Calculated properties

HSE06 gives O incorporated on the Te sublattice (OTe) in zinc telluride (ZnTe) (remark: a further charge may be stable) a highest stable charge state of 0.00 e and a lowest stable net charge of -2 e.
r²SCAN + Kubo-Greenwood on PBEsol geometries predicts that non-crystalline Ru₈₀N₂₀ (melt-quench model, fixed atomic positions) (remark: this method missed its lab check on glasses; a learned potential made the glass) has a ρ(T → 0) of 109 micro-ohm cm.
LAK + defect scattering theory predicts that W incorporated on the Cu sublattice (WCu) in AlCu (space group C2/m) (copper site, Wyckoff 2a, monoclinic angle β = 125°) (remark: not checked against measurements) has a Tr(Δρ_0)/(3c) (c → 0) of 32.3 μΩ cm per at.%.
scalar-relativistic ωB97M-V predicts that a single gas-phase pair of neutral Cr and Pt atoms (lowest-lying state found, measured from the free-atom dissociation limit) (remark: not checked against measurements; lacks spin-orbit coupling, which matters here) has an interaction energy at a separation of 1 Å of 144.8 eV, an interaction energy at a separation of 1.1 Å of 88.04 eV, an interaction energy at a separation of 1.2 Å of 53.75 eV, an interaction energy at a separation of 1.3 Å of 32.43 eV, an interaction energy at a separation of 1.4 Å of 19.40 eV and an interaction energy at a separation of 1.5 Å of 11.35 eV.
HSE06 ΔSCF on r²SCAN geometries gives an O atom (neighbours Ga at 1.83 Å (which has 4 O), Zn at 1.96 Å (4 O), In at 2.06 Å (5 O)) in low-density amorphous InGaZnO₄ (5.53 g/cm³) (non-defective cell, melt-quench realization 4) (remark: not checked against measurements; a learned potential made the glass) an O 1s XPS binding energy shift vs. the mean over O atoms in the defect-free film of -0.25 eV.
PBE0-D3(BJ) predicts that the gas-phase reaction SiI3 → SiI2 + I has a d_reactant(Si-I), leaving ligand of 2.445 Å, a total Wiberg-Mayer bond order to the leaving ligand of 1.05, a compliance-based force constant of the bond that breaks of 167 N/m, a Σq_Bader over the atoms of the leaving ligand, reactant state of -0.48 e and a bond snapping energy (electronic, unrelaxed fragments) of 204 kJ/mol.
PBE0-D3(BJ)//ωB97X-D3(BJ) gives the gas-phase ion-pair formation e⁻ + HfH2F2 → HfHF2⁺ + H⁻ + e⁻ (remark: not checked against measurements) a thermochemical threshold at 0 K of 10.40 eV.
harmonic transition-state theory on rev-vdW-DF2 gives the elementary step SiHI₂* → SiHI* + I* on the Si-terminated (210) surface of TiSi (cell with b < c < a) (remark: this method missed its lab check on barriers; the path may not begin at the reactant's pose) a log10(k_rev/s⁻¹) at 300 °C, per site at unit coverages of 11.0.
r2SCAN predicts that Au₃Zr (space group Pmmn) (structure optimized with r2SCAN, axes chosen so that b > c > a) has a G/A (ballistic) across (111) of 0.519 ×10¹⁵ S/m².
r²SCAN ΔSCF predicts that As on Al's site in wurtzite AlN (space group P63mc) (charge -2, atom: N with 3 Al at 1.84 to 1.88 Å and 1 As at 2.02 Å, 2.0 Å from the defect) (remark: such values missed their lab check) has a N 1s XPS chemical shift relative to the defect-free host of -1.22 eV, an initial-state component of the nitrogen 1s XPS chemical shift, referenced to the defect-free host of -0.74 eV and a screening contribution to the N 1s binding-energy shift with respect to the pristine crystal of -0.48 eV.
DD-PBE0 gives F on O's site in amorphous In-Zn oxide (In:Zn = 1:2) (at an O site originally bonded to Zn at 1.88 Å, Zn at 1.92 Å, Zn at 1.94 Å, Zn at 2.12 Å) (remark: a learned potential made the glass; not checked against measurements; one site in one model) a (-/+) thermodynamic transition level below the conduction band edge of -0.97 eV.
harmonic transition-state theory on rev-vdW-DF2 predicts that the reaction CHOH* → HCO* + H* on Si-terminated C49-TiSi2(021) (axes a < c < b) (remark: this method missed its lab check on barriers) has a lg(k_fwd/s⁻¹) at 200 °C of 11.1, a lg(k_fwd/s⁻¹) at 300 °C of 11.5, a lg(k_fwd/s⁻¹) at 400 °C of 11.8 and a log10(k_rev/s⁻¹) at 300 °C, per site at unit coverages of 4.6.
RPBE on rescaled r²SCAN geometries predicts that a freestanding [010]-oriented nanowire, 0.47 nm in diameter, of rhodium monosilicide (RhSi) (space group Pnma) (modeled as a periodic Rh₂Si₂ cell of 4 atoms) (remark: this method missed its lab check on elements' work functions) has a WF of 3.56 eV.
r2SCAN gives an O atom (bonded to 1 In, 2 Ga and 1 Zn; 3.09 Å from the defect) at interstitial H (charge +1; as a hydroxyl; nearest metals Zn at 2.3 Å, Zn at 2.3 Å, In at 2.6 Å, Ga at 2.8 Å and In at 3.0 Å) in amorphous oxide with a metal composition of In:Ga:Zn = 2:1:1 (remark: such values missed their lab check; a learned potential made the glass) a ¹⁷O NMR quadrupolar coupling parameter C_Q of -3.30 MHz and an electric field gradient asymmetry parameter of 0.63.
r²SCAN on r²SCAN+rVV10 geometries predicts that an N atom (bonded to 2 C and Hf, and to Ru of the surface; one of 3 alike) of intact adsorbed HfCp(NMe2)3 on clean (0001) surface of ruthenium (adsorbed at a surface density of 0.99 × 10¹⁴ per cm²) has a N Bader charge (ground state) of -1.22 e, a N Bader charge (core-hole state, incl. hole charge) of -1.19 e and a screening electrons gained by the adsorbate with the core hole (Bader count, which overstates charge transfer) of 0.68.
detailed balance with unit sticking on RPBE//rev-vdW-DF2 gives cyclo[CH₂CH₂CH₂CHCH]* on Ni/Si-terminated NiSi(111) (remark: the same calculation in rev-vdW-DF2 missed its lab check on binding energies) a lg(k_des/s⁻¹) at T = 200 °C of 11.1, a lg(k_des/s⁻¹) at T = 300 °C of 12.3 and a lg(k_des/s⁻¹) at T = 400 °C of 13.1.
r²SCAN+rVV10 gives the band of the bend of OH bonded to Si (mixed with the motion of the slab's own bonds; the lower in wavenumber of 2 such; one mode per cell) at the reacting site before the step O-SiH2I* + H2O → O-SiH2(OH)* + HI (earlier: SiH2I2 binds at O-H and loses I as HI) on (101) surface of α-cristobalite SiO₂ with 4.9 Q³ silanols/nm² (computational cell 1.6 nm² in area) (remark: such values missed their lab check in r2SCAN+rVV10; less sure, as it couples to atoms that were held) a harmonic frequency ω of 839 cm^-1.
B2GP-PLYP-D3(BJ)//ωB97X-D3(BJ) gives the reaction SnF(OH)(g) + e⁻ → Sn(OH)(g) + F⁻(g) (remark: not checked against measurements) a thermochemical threshold at 0 K of 1.94 eV.
r2SCAN gives a Zn atom (bonded to 4 O; 2.29 Å from the defect) at interstitial H (charge -1; as H on metal; nearest metals In at 1.8 Å, Zn at 2.3 Å, Zn at 2.7 Å, Zn at 2.9 Å and Zn at 3.0 Å) in amorphous In-Zn mixed oxide with a molar In-to-Zn ratio of 1:1 (remark: such values missed their lab check; a learned potential made the glass; usually not the lowest form at this charge; includes a lasting rearrangement of the glass) a nuclear quadrupole coupling constant C_Q of ⁶⁷Zn of 30.0 MHz and an electric field gradient asymmetry parameter of 0.69.
r2SCAN gives N occupying a lattice O site in a metal/oxide/metal stack of monoclinic HfO₂(010) with Mo(110) contacts and a surplus of 5.6 O atoms per nm² (1.7 Å from the outermost electrode layer at interface 1, site with 2 Hf + 1 Mo nearest neighbours, areal density 9.4×10¹³ cm⁻²) (remark: one site in one model; only its sign was checked against measurements) a change in the barrier to electrons at the gate electrode (positive when the effective work function goes up) of 0.05 eV.
transition-state theory on RPBE//r²SCAN+rVV10 predicts that the reaction H* + H* → H2(g) (recombinative desorption) at two neighbouring atoms of a step's edge (Ge-H and Ge-H) on H-terminated Si(001)-(2×1) with nonrebonded SB steps (slab model with a 4.73 nm² lateral cell) (remark: r2SCAN+rVV10 missed its lab check on barriers; a spin crossing wasn't calculated; a state with two lone dangling bonds may have a lower, spin-polarized form) has a log10 k (k in s⁻¹) at 400 °C of 1.4, a log10 k (k in s⁻¹) at 600 °C of 4.3, a log10 k (k in s⁻¹) at 800 °C of 6.1 and a log10 k (k in s⁻¹) at 1000 °C of 7.3.
ωB97M-V/SMD//B3LYP-D4 gives the transition state in the aqueous cleavage of the Ge-H bond of GeH3-H by HF2⁻ (3 further explicit waters, etchant at 1 mol/L, direct path with no adduct; at this point: Ge-F forms, Ge-H breaks and H transfer) a Ge-H Wiberg bond order (bond to the leaving group) of 0.38, an IAO atomic charge at the Ge centre of 0.69 e, a leaving-hydrogen IAO charge of -0.25 e and a Wiberg index for the partially formed Ge-F bond of 0.37.
BEEF-vdW on rescaled rev-vdW-DF2 geometries predicts that Pt in place of one Ni atom 2.1 Å below the Al/Ni-terminated NiAl(110) surface (remark: the same calculation in rev-vdW-DF2 missed its lab check on pure metals) has an energy to replace one nickel atom with platinum, using solid platinum and ferromagnetic solid nickel as reservoirs of -0.51 eV and an energy of the impurity at this site relative to the same kind of site 4.2 Å deep (negative means more stable here) of -0.11 eV.
HSE06 predicts that an N atom (bonded to 3 Ga at 1.87 to 1.88 Å; 3.6 Å from the defect's centre; 0.8 Å into the Al0.25Ga0.75N from the interface at the N face (000-1) of Al0.25Ga0.75N) at a Si dangling bond (backed by three N) (charge 0; spin moment 1 μB; 1.0 Å into the amorphous Si3N4 from the interface at the N face (000-1) of Al0.25Ga0.75N) in a stack of Si₃N₄/Al₀.₂₅Ga₀.₇₅N structure with polar interfaces (remark: one small model of the interface) has an IAO partial charge on N in the ground state of -0.92 e.